DFT results

## tetragonal rutile tin dioxide, N(O) defect, charge +1, spin 1, about Cs symmetry, nucleus: N with 3 Sn at 2.14 to 2.43 Å, part of the defect and with the most spin
r2SCAN on HSE06 geometries results
remark: this charge is never the stable one; in a test radical the isotropic part was over 25% off the all-electron value
¹⁴N Fermi contact hyperfine constant: 42.8 MHz
¹⁴N anisotropic hyperfine constant b (A∥ = a + 2b): -19.0 MHz

## wurtzite GaN in P63mc, Ga on N's site, charge +2, spin 1, about C3v symmetry, nucleus: N with 4 Ga at 1.92 to 1.96 Å, 3.3 Å from the atom with the most spin, mean of 3 alike
PBEsol on HSE06 geometries results
¹⁴N Fermi contact hyperfine constant: 3.33 MHz
¹⁴N anisotropic hyperfine constant b (A∥ = a + 2b): 1.00 MHz
¹⁴N nuclear quadrupole coupling constant: -0.45 MHz
local spin population from Voronoi analysis: 0.037 electrons

## β-silicon nitride, (P(Si)–H(i)) defect complex, charge -1, spin 1/2, about C1 symmetry, nucleus: N with 2 Si at 1.74 Å and 1 P at 1.76 Å, 1.76 Å from the atom with the most spin
HSE06 results
remark: this charge is never the stable one
¹⁴N Fermi contact hyperfine constant: 0.97 MHz
¹⁴N anisotropic hyperfine constant b (A∥ = a + 2b): 2.64 MHz
¹⁴N nuclear quadrupole coupling constant: -2.85 MHz
asymmetry parameter η: 0.55
local spin population from Voronoi analysis: 0.057 electrons
PAW-sphere s spin population of the atom: 0.001 electrons

## sinoite (disilicon dinitride oxide), (O(N)–Va(Si)) defect complex, charge 0, spin 1/2, about C1 symmetry, nucleus: N with 1 N at 1.39 Å and 2 Si at 1.79 to 1.89 Å, 1.39 Å from the atom with the most spin
DD-PBE0 on HSE06 geometries results
¹⁴N Fermi contact hyperfine constant: 15.5 MHz
¹⁴N anisotropic hyperfine constant b (A∥ = a + 2b): 17.9 MHz
¹⁴N nuclear quadrupole coupling constant: 4.40 MHz
local spin population from Voronoi analysis: 0.333 electrons

## aluminum nitride, C(N) defect, charge +2, spin 1/2, about Cs symmetry, nucleus: N with 4 Al at 1.84 to 1.91 Å, 3.16 Å from the atom with the most spin, mean of 2 alike
PBEsol on HSE06 geometries results
remark: this charge is never the stable one; the ground state is unsure
¹⁴N Fermi contact hyperfine constant: 4.69 MHz
¹⁴N anisotropic hyperfine constant b (A∥ = a + 2b): 2.53 MHz
local spin population from Voronoi analysis: 0.048 electrons

## boron nitride in F-43m, (Va(B)–Va(N)) defect complex, charge +1, spin 1/2, about Cs symmetry, nucleus: N with 4 B at 1.56 to 1.58 Å, 2.44 Å from the atom with the most spin, mean of 2 alike
DD-PBE0 on HSE06 geometries results
¹⁴N Fermi contact hyperfine constant: 7.08 MHz
¹⁴N anisotropic hyperfine constant b (A∥ = a + 2b): 2.49 MHz
¹⁴N nuclear quadrupole coupling constant: 0.26 MHz
local spin population from Voronoi analysis: 0.038 electrons

## beta-Ga2O3 in C2/m, N on O's site next to a vacancy of Ga, charge -1, spin 1/2, on the Ga site with 4 O at a mean 1.84 Å and the O site with 3 Ga at a mean 1.87 Å, about C1 symmetry, nucleus: N with 1 O at 1.34 Å and 2 Ga at 1.93 to 2.12 Å, part of the defect and with the most spin
DD-PBE0 on HSE06 geometries results
remark: this charge is never the stable one
¹⁴N Fermi contact hyperfine constant: 31.8 MHz
¹⁴N anisotropic hyperfine constant b (A∥ = a + 2b): 34.7 MHz
¹⁴N nuclear quadrupole coupling constant: -4.61 MHz
local spin population from Voronoi analysis: 0.669 electrons